| crystal | symmetry | case | method | remark | atomic volume [Å^3/atom] |
|---|---|---|---|---|---|
| Ti2TaVN2 | P4mm, tetragonal | - | r2SCAN | - | 11.9 |
| Mn2Ga2Si | P-3m1, trigonal | ε_biax = -1% in the (0001) plane | LDA | - | 13.1 |
| WPt4 | I4/m, tetragonal | ε_biax = -1.2% in the (110) plane | r2SCAN | - | 15.1 |
| MgCd2ZnTe4 | Pmm2, orthorhombic | - | r2SCAN | - | 33.1 |
| Sc3Te2S2 | C2/m, monoclinic | - | MACE-MPA-0 (machine-learned potential) | - | 24.0 |
| Pd6Cu2B | Fm-3m, cubic | ε_biax = +3% in the (001) plane | MACE-MPA-0 (machine-learned potential) | - | 14.4 |
| AgPd2Zn | P4/mmm, tetragonal | initial space group Cmmm | PET-MAD-S 1.6 (machine-learned potential) | - | 15.2 |
| CaZn3O4 | Cm | P1 order with 46% unlike pairs | rigid-ion Morse (force field) | doubtful: it relaxed to a cell whose proportions differ from the given one's by over 8% | 12.9 |